DFT results

Crystal & Space group & Method & Result \\
\hline
Co3Al & Fm-3m & r²SCAN & ε″ (interband, 0.5 eV) 14; ε″ (interband, 0.75 eV) 9.9; ε″ (interband, 1 eV) 24; ε″ (interband, 1.25 eV) 30; ε″ (interband, 1.5 eV) 24; ε″ (interband, 2 eV) 12 \\
Y2Rh2Zn & C2/c & r²SCAN & ε″ (interband, 3 eV) 16; ε″ (interband, 5 eV) 6.2 \\
orthorhombic YbPt$_{2}$Si & Pnma & r²SCAN & ε″ (interband, 0.5 eV) 64; ε″ (interband, 0.75 eV) 40; ε″ (interband, 1 eV) 30; ε″ (interband, 1.25 eV) 27; ε″ (interband, 1.5 eV) 20; ε″ (interband, 2 eV) 18 \\
hexagonal Zr$_{5}$Bi & P$\bar{6}$2m & r²SCAN & ε″ (interband, 0.5 eV) 44; ε″ (interband, 0.75 eV) 47; ε″ (interband, 1 eV) 48; ε″ (interband, 1.25 eV) 38; ε″ (interband, 1.5 eV) 30; ε″ (interband, 2 eV) 29 \\